Relaxed structures from a DFT study of Ni(dmap)2 adsorbed on Ni/Si-terminated NiSi(111) precovered with 5.2 Cl per nm²

They can include metastable forms and reference structures, such as a clean host or a free molecule. Learned potentials proposed many of the starting structures, and made any amorphous part.

A slab (Cl8Ni56Si64), relaxed in rev-vdW-DF2 with the first 68 atoms held:
128
Lattice="12.7812 0 0 -2.3901 12.0786 0 0 0 30" pbc="T T F"
Si 12.391 1.375 6
Si 5.402 4.395 6
Si 11.195 7.415 6
Si 4.207 10.434 6
Ni 7.761 0.351 6.214
Ni 0.773 3.371 6.214
Ni 6.566 6.391 6.214
Ni -0.422 9.41 6.214
Si 2.795 2.331 6.349
Si 8.588 5.351 6.349
Si 1.6 8.37 6.349
Si 7.393 11.39 6.349
Si 8.068 2.721 6.425
Si 1.08 5.741 6.425
Si 6.873 8.76 6.425
Si -0.115 11.78 6.425
Ni 10.09 1.681 6.56
Ni 3.102 4.701 6.56
Ni 8.895 7.721 6.56
Ni 1.907 10.74 6.56
Si 5.46 0.657 6.774
Si 11.253 3.677 6.774
Si 4.265 6.697 6.774
Si 10.058 9.716 6.774
Ni 4.741 2.824 7.511
Ni 10.534 5.844 7.511
Ni 3.546 8.863 7.511
Ni 9.339 11.883 7.511
Ni 1.213 1.257 7.78
Ni 7.007 4.277 7.78
Ni 0.018 7.296 7.78
Ni 5.811 10.316 7.78
Si 7.483 0.404 8.517
Si 0.494 3.424 8.517
Si 6.288 6.443 8.517
Si -0.701 9.463 8.517
Ni 8.646 2.4 8.731
Ni 1.658 5.42 8.731
Ni 7.451 8.439 8.731
Ni 0.463 11.459 8.731
Si 10.668 1.36 8.866
Si 3.16 1.75 8.942
Si 3.68 4.379 8.866
Si 8.953 4.77 8.942
Si 9.473 7.399 8.866
Si 1.965 7.789 8.942
Si 2.485 10.419 8.866
Si 7.758 10.809 8.942
Ni 5.182 0.71 9.077
Ni 10.975 3.73 9.077
Ni 3.987 6.749 9.077
Ni 9.78 9.769 9.077
Si 6.345 2.706 9.291
Si -0.643 5.725 9.291
Si 5.15 8.745 9.291
Si -1.838 11.765 9.291
Ni -0.167 1.853 10.028
Ni 5.627 4.873 10.028
Ni -1.362 7.892 10.028
Ni 4.432 10.912 10.028
Ni 9.087 0.286 10.296
Ni 2.099 3.305 10.296
Ni 7.892 6.325 10.296
Ni 0.903 9.345 10.296
Si 8.368 2.453 11.033
Si 1.38 5.472 11.033
Si 7.173 8.492 11.033
Si 0.185 11.512 11.033
Ni 9.54 4.458 11.187
Ni 8.335 10.5 11.204
Ni 3.747 1.463 11.27
Ni 2.543 7.483 11.267
Si 5.775 0.403 11.407
Si 11.018 0.8 11.443
Si 11.545 3.396 11.428
Si 4.047 3.829 11.398
Si 4.575 6.435 11.418
Si 10.342 9.424 11.41
Si 2.846 9.854 11.405
Ni -0.934 5.745 11.541
Si 9.835 6.818 11.475
Ni 6.094 2.762 11.589
Ni 4.895 8.79 11.577
Ni -2.13 11.799 11.561
Si 1.445 1.714 11.757
Si 7.256 4.756 11.768
Si 0.233 7.765 11.802
Si 6.038 10.798 11.769
Ni -0.499 9.959 12.538
Ni 0.631 3.912 12.73
Ni 7.613 0.927 12.771
Ni 2.965 5.343 12.843
Ni 6.421 6.961 12.785
Ni 8.737 8.385 12.844
Ni 1.78 11.39 12.831
Ni 9.943 2.355 12.853
Si 9.307 4.468 13.537
Ni 11.519 0.447 13.632
Si 3.398 1.331 13.639
Ni 4.478 3.42 13.569
Si 2.218 7.375 13.65
Ni 3.301 9.463 13.58
Si 8.048 10.471 13.555
Ni 10.395 6.548 13.683
Ni 1.059 1.562 13.925
Ni 6.877 4.637 13.917
Si -0.329 5.613 13.851
Ni 5.653 10.688 13.921
Si 6.338 2.327 14.009
Ni -0.114 7.806 14.021
Si 5.182 8.389 14.01
Si 10.673 8.915 14.021
Si -1.758 11.387 13.952
Si 11.835 2.71 14.119
Si 4.825 5.709 14.159
Si 1.147 9.646 14.214
Si 3.609 11.77 14.173
Si 9.336 0.576 14.283
Si 2.323 3.555 14.257
Si 8.168 6.604 14.279
Cl 7.063 3.282 15.861
Cl 5.856 9.319 15.886
Cl 11.508 3.384 16.092
Cl 4.606 6.046 16.232
Cl 2.106 3.756 16.309
Cl 8.201 6.853 16.344
Cl 3.248 11.968 16.252
Cl 9.257 0.733 16.352
